Computed values

Formula; Space group; Functional; Atomic volume at 300 K with phonon contributions (PBEsol) [Å^3/atom]
ThAl₂CaO₆; No. 31; PBEsol, at 300 K with vibrations; 10.56